Calculated properties

[DFT (PBEsol)] InScO₃ (space group R3c, #161), -0.5% equibiaxial strain in (10-10): c = 14.34 Å, crystallographic density D_x = 5.713 g/cc, ⟨d_NN⟩ = 2.067 Å, shortest In–X distance (X in the first shell) = 2.119 Å, distance from In to its farthest first-shell neighbor = 2.273 Å, strain along the (10-10) plane normal = 0.473 %
[DFT (r2SCAN)] NiCo₅Fe₄ (space group P4/mmm, #123), uniaxially strained by -3% along [100]: c = 14.19 Å, crystallographic density D_x = 8.586 g/cc, ⟨d_NN⟩ = 2.424 Å, shortest Co–X distance (X in the first shell) = 2.404 Å, distance from Co to its farthest first-shell neighbor = 2.871 Å, strain averaged over the two transverse directions = 1.108 %
[DFT (r2SCAN)] OsNbO₄ (space group Cmmm, #65), uniaxially strained by +1% along [100] (remark: doubtful): c = 2.856 Å
[DFT (PBEsol)] Ga₃InCu₄O₈ (space group P-3m1, #164), +1% equibiaxial strain in (10-10): c = 23.24 Å, crystallographic density D_x = 6.248 g/cc, ⟨d_NN⟩ = 1.901 Å, shortest O–X distance (X in the first shell) = 1.850 Å, distance from O to its farthest first-shell neighbor = 2.034 Å, strain along the (10-10) plane normal = -0.906 %
[DFT (r2SCAN)] Ga₂InSb₃ (space group I-4m2, #119), -1.2% equibiaxial strain in (100): c = 18.57 Å, crystallographic density D_x = 5.639 g/cc, ⟨d_NN⟩ = 2.678 Å, shortest Ga–X distance (X in the first shell) = 2.652 Å, distance from Ga to its farthest first-shell neighbor = 2.673 Å, strain along the (100) plane normal = 0.766 %
[PBE+D3(BJ)] MoBr₃ (space group P6₃/mcm, #193), -0.8% equibiaxial strain in (10-10): c = 5.915 Å, crystallographic density D_x = 5.040 g/cc, ⟨d_NN⟩ = 2.580 Å, shortest Mo–X distance (X in the first shell) = 2.579 Å, distance from Mo to its farthest first-shell neighbor = 2.581 Å, strain along the (10-10) plane normal = 0.390 % [measured: unstrained MoBr3 (hexagonal, P63/mcm): density 4.89 g/cm³ (298 K)]
[PBE+D3(BJ)] S (space group P3₂21, #154), uniaxially strained by +1.5% along [1-100]: c = 4.423 Å, crystallographic density D_x = 2.260 g/cc, ⟨d_NN⟩ = 2.084 Å, shortest S–X distance (X in the first shell) = 2.084 Å, distance from S to its farthest first-shell neighbor = 2.085 Å, strain averaged over the two transverse directions = -0.400 % [measured: unstrained S (octahedral (orthorhombic), Fddd): density 2.07 g/cm³ (273 K)]
[DFT (PBEsol)] NiCu5Al2 (space group R-3m), -2% biaxial strain in the (11-20) plane: c = 19.52 Å, crystallographic density D_x = 7.755 g/cc, ⟨d_NN⟩ = 2.420 Å, shortest Ni–X distance (X in the first shell) = 2.439 Å, distance from Ni to its farthest first-shell neighbor = 2.495 Å, strain along the (11-20) plane normal = 1.396 %
[DFT (PBEsol)] ZrHfSi₂O₈ (space group I-4m2, #119), uniaxially strained by -1.6% along [100]: c = 6.003 Å, crystallographic density D_x = 5.870 g/cc, ⟨d_NN⟩ = 1.705 Å, shortest O–X distance (X in the first shell) = 1.628 Å, distance from O to its farthest first-shell neighbor = 1.631 Å, strain averaged over the two transverse directions = 0.306 %
[rev-vdW-DF2] WMoS2Te2 (space group P-6m2), -0.5% biaxial strain in the (10-10) plane: c = 13.14 Å, crystallographic density D_x = 7.825 g/cc, ⟨d_NN⟩ = 2.580 Å, shortest W–X distance (X in the first shell) = 2.712 Å, distance from W to its farthest first-shell neighbor = 2.716 Å, strain along the (10-10) plane normal = 0.446 %
[DFT (PBE)] AuSbSn₂ (space group P-3m1, #164) (remark: doubtful): c = 6.509 Å, average nearest-neighbor distance at the 8-coordinate Sb site = 3.179 Å
[DFT (PBEsol)] In₂NAs (space group P3m1, #156), -1% equibiaxial strain in (10-10): c = 6.512 Å, crystallographic density D_x = 6.279 g/cc, ⟨d_NN⟩ = 2.281 Å, shortest As–X distance (X in the first shell) = 2.532 Å, distance from As to its farthest first-shell neighbor = 2.634 Å, strain along the (10-10) plane normal = 1.058 %
[rVV10] AlBN₂ (space group P-6m2, #187) (remark: doubtful): c = 6.539 Å
[DFT (PBE)] Si2CGe (space group R3m) (remark: doubtful): c = 18.11 Å
[DFT (PBE)] PbSnSeTe (space group P4/mmm), +3% uniaxial strain along [100]: c = 6.309 Å, crystallographic density D_x = 6.922 g/cc, ⟨d_NN⟩ = 3.155 Å, shortest Pb–X distance (X in the first shell) = 3.155 Å, distance from Pb to its farthest first-shell neighbor = 3.183 Å, strain averaged over the two transverse directions = -0.890 %
[DFT (PBEsol)] Ni₃ISn₂N (space group R3m, #160), uniaxially strained by -1% along [1-100]: c = 12.36 Å, crystallographic density D_x = 7.748 g/cc, ⟨d_NN⟩ = 2.096 Å, shortest Sn–X distance (X in the first shell) = 2.258 Å, distance from Sn to its farthest first-shell neighbor = 2.723 Å, strain averaged over the two transverse directions = 0.341 %
[DFT (PBEsol)] ZnMgO₂ (space group R-3m, #166), uniaxially strained by -2% along [1-100]: c = 14.69 Å, crystallographic density D_x = 5.343 g/cc, ⟨d_NN⟩ = 2.082 Å, shortest O–X distance (X in the first shell) = 2.075 Å, distance from O to its farthest first-shell neighbor = 2.153 Å, strain averaged over the two transverse directions = 0.566 %
[DFT (PBE)] Zr₂GeSiO₈ (space group I-4, #82), uniaxially strained by -1.6% along [100]: c = 10.71 Å, crystallographic density D_x = 5.487 g/cc, ⟨d_NN⟩ = 1.796 Å, shortest Si–X distance (X in the first shell) = 1.669 Å, distance from Si to its farthest first-shell neighbor = 1.673 Å, strain averaged over the two transverse directions = 0.548 %
[DFT (PBE)] Co2CuAl2 (space group R-3m), -1.2% biaxial strain in the (0001) plane (remark: doubtful): c = 30.89 Å, shortest Co–X distance (X in the first shell) = 2.460 Å, strain along the (0001) plane normal = 0.799 %
[DFT (PBE)] LuF₃ (space group P-3m1, #164) (remark: doubtful): c = 4.252 Å, shortest F–X distance (X in the first shell) = 2.126 Å